## Ba2As3P3 in Cm
TPSS results
hole mass (harmonic mean over directions): 0.553 m_e

## MgP₂Zn₂ in P-3m1
WC results
hole mass (harmonic mean over directions): 0.266 m_e